Calculated properties

rVV10 predicts that C6H12N2Te4Sn (space group No. 15) has a mean distance from the Te site to its first shell of neighbours of 2.136 Å.

HSE06 gives Nb3Si5C8 (space group P3m1) a density of states within about 0.4 eV of the Fermi level of 0.250 states/eV per atom.

SCAN gives Ag2MgSiO4 (space group No. 82) (at 2 GPa) a volume of 13 Å³/atom.

EAM (force field) gives TiWAl6 (space group No. 12) (remark: doubtful: it relaxed to a cell whose proportions differ from the given one's by over 8%) a volume of 17 Å³/atom.